compound & symmetry & method & mixing energy relative to In2O3 and Al2O3 in the Pbcn structure [meV/atom] \\
\hline
ordered Al0.75In1.25O3 & P1 & DFT-PBE & 28.32 \\